Simulation summary

Task: estimate the r²SCAN+rVV10 result for monoclinic CoGe(100) on a tetragonal MoO2(101) substrate.
Answer: work of separation 2.06 J/m² and shortest distance across 1.84 Å

Q: What does r²SCAN with HSE06 band edges give for TiZn3 on top of GaAs(100) (remark: this method failed its lab check)?
A: The electron barrier is 0.40 eV and the hole barrier is 0.83 eV.

Q: What does r²SCAN+rVV10 give for P42/nmc HfO2(001) on R-3m Sr3V2O8(01-12)?
A: The work of separation is 0.95 J/m², the shortest distance across is 2.18 Å and the interface dipole is 1.88 eV.

Task: estimate the r²SCAN+rVV10 with HSE06 band edges result for a bct In(101) contact to monoclinic InGa3N4(010) [wurtzite (11-20)] (remark: this method failed a lab check: a barrier's change between two metals on one substrate).
Answer: electron barrier 0.40 eV and hole barrier 1.78 eV

Task: estimate the r²SCAN+rVV10 with HSE06 band edges result for the cubic SiGe(110)/tetragonal Ga2AsP(100) [zincblende (110)] heterojunction (remark: not checked against measurements).
Answer: valence offset (film less substrate) 0.46 eV and conduction offset (film less substrate) -0.29 eV

Q: What does r²SCAN give for a-HfSiO4 with a Mg3Fe overlayer (remark: a learned potential made the glass; this method failed a lab check: effective work function on HfO₂)?
A: The effective work function is 3.618 eV.

Q: What does r²SCAN give for amorphous SiO2/largely crystalline HfO2 with a layer of Li oxide at 10.9×10¹⁴ cations/cm² (remark: a learned potential made the glass; this method failed its lab check)?
A: The threshold shift is -1.073 V, the added thickness is 1.398 Å and the energy per cation from its crystalline oxide is -0.625 eV.

Q: What does r²SCAN give for YNi on GaP(110)?
A: The interface energy is -1.69 J/m².

Q: What does r²SCAN give for SiC in F-43m (remark: a coarse k-mesh leaves it low)?
A: The electronic permittivity is 6.5.
Measurements on it find an electronic permittivity of 6.52 (3C).

Q: What does r²SCAN+rVV10 give for In(101) on SnO2-ended BaSnO3(001) (cubic perovskite structure)?
A: The spacing is 2.33 Å.

Task: estimate the r²SCAN+rVV10 with HSE06 band edges result for BeAl2O4(100) with an Ag(001) overlayer.
Answer: electron barrier 5.32 eV

Q: What does r²SCAN+rVV10 give for P-6m2 TaN(10-11) on Cc Cu2GeSe3(010)?
A: The shortest distance across is 2.56 Å and the interface dipole is -0.35 eV.

Task: estimate the HSE06 + SOC result for the AlSb0.75As0.25–GaSb heterointerface, pseudomorphic on GaSb(001).
Answer: electron barrier from the first layer into the second -0.249 eV, hole barrier from the first layer into the second -0.542 eV, theoretical first layer's gap 1.380 eV and theoretical second layer's gap 0.589 eV

Q: What does r²SCAN+rVV10 with HSE06 band edges give for a vertical MoSi2N4/W0.5Mo0.5Se2 heterostructure of monolayers (remark: this method failed a lab check: barrier for holes)?
A: The hole barrier from the lower sheet into the upper is 0.572 eV.

Q: What does r²SCAN+rVV10 give for cubic ScAl3(100) on a tetragonal SnO(001) substrate (remark: this method failed a lab check: work of separation)?
A: The work of separation is 0.89 J/m².

Task: estimate the HSE06 + SOC result for GaAs0.375Sb0.625/AlAs0.6875Sb0.3125 on InP(001).
Answer: electron barrier from the first layer into the second 0.215 eV, hole barrier from the first layer into the second 0.660 eV, theoretical first layer's gap 0.648 eV and theoretical second layer's gap 1.523 eV

Q: What does r²SCAN+rVV10 give for Cu(001) on Li2SiO3(100) (lithium metasilicate structure) (remark: this method failed a lab check: a work of adhesion's change between two substrates)?
A: The work of separation is 0.54 J/m², the work of adhesion (at most twice the metal's surface energy) is 0.54 J/m² and the contact angle is 137 degrees.

Q: What does HSE06 + SOC give for the Sn0.03125Ge0.96875–Sn0.09375Si0.90625 heterointerface, pseudomorphic on Ge(001)?
A: The electron barrier from the first layer into the second is -0.547 eV, the hole barrier from the first layer into the second is 0.494 eV and the theoretical first layer's gap is 0.614 eV.

Task: estimate the r²SCAN+rVV10 result for I4/mmm In(110) on Cmcm TlI(111) (remark: this method failed a lab check: work of separation).
Answer: work of separation 0.40 J/m²

Task: estimate the HSE06 + SOC result for the InP0.9375As0.0625–AlSb0.625As0.375 heterointerface, pseudomorphic on GaSb(001).
Answer: electron barrier from the first layer into the second 0.705 eV, hole barrier from the first layer into the second -0.279 eV, theoretical first layer's gap 0.901 eV and theoretical second layer's gap 1.326 eV

Task: estimate the r²SCAN+rVV10 with HSE06 band edges result for the cubic RuSe2(100)/rhombohedral LaCuO2(01-12) heterojunction.
Answer: valence offset (film less substrate) 0.32 eV and conduction offset (film less substrate) -2.27 eV

Task: estimate the r²SCAN+rVV10 result for trigonal HfS2(0001) on a bixbyite Dy2O3(110) substrate.
Answer: work of separation 0.46 J/m², shortest distance across 2.81 Å and interface dipole 0.68 eV

Task: estimate the r²SCAN+rVV10 result for cubic YB12(100) on a tetragonal CuBSe2(101) substrate.
Answer: shortest distance across 2.04 Å and interface dipole 0.55 eV

Q: What does r²SCAN+rVV10 with HSE06 band edges give for a cubic NdB6(111) contact to orthorhombic ScAlN2(100) [wurtzite (11-20)] (remark: this method failed a lab check: a barrier's change between two metals on one substrate; 4f levels left out)?
A: The electron barrier is 1.59 eV and the hole barrier is 2.62 eV.